| crystal | case | method | remark | energy with respect to the bulk monoclinic (P21/c) phase and isolated H2O at 0 K [meV per cation] | ΔE above the lowest-energy configuration found for the same film [meV per cation] |
|---|---|---|---|---|---|
| a free-standing (110) film of 4 cation layers cut from non-polar orthorhombic (Pbcn) Hf0.5Zr0.5O2 | indexed on a 5.0 × 5.7 × 5.2 Å cell, Hf and Zr in alternate planes, with 3 H2O taken up on each face per 39 Å² cell | r2SCAN+rVV10 | not checked against measurements; it may have no barrier to the lower form; only metastable | 50.6 | 24 |